DFT results

adsorbed CH3NC(CH3)NC on Ru(0001); r2SCAN+rVV10//rev-vdW-DF2 (remark: the same calculation in rev-vdW-DF2 missed its lab check); formation energy (against CH4(g), NH3(g) and H2(g)) 4.17 eV
Al(dmap) adsorbed on Al-terminated θ-CuAl2(001), dmap: 1-dimethylamino-2-propoxide; r2SCAN+rVV10//rev-vdW-DF2 (remark: the same calculation in rev-vdW-DF2 missed its lab check); formation energy (against Al(s), CH4(g), H2O(g), NH3(g) and H2(g)) 2.83 eV
interstitial O in amorphous InGaZnO4 (cooled at 3 K/ps), at a site where it rests at charge 0 as a peroxide ion, with O bonded to Ga at 1.92 Å, In at 2.22 Å, and O bonded to Ga at 1.94 Å, In at 2.14 Å, Fermi level at the conduction band minimum, against ½O2; r2SCAN (remark: a learned potential made the glass; not checked against measurements, and a related check on crystals missed; a single hole may be bound too weakly; one site in one model); formation energy (charge -1) 0.37 eV
Ti(cyclo[CCHCHCHCH]) adsorbed on Si/Ti-terminated C54-TiSi2(131) (axes a < b < c); r2SCAN+rVV10//rev-vdW-DF2 (remark: the same calculation in rev-vdW-DF2 missed its lab check); formation energy (against Ti(s), CH4(g) and H2(g)) 4.64 eV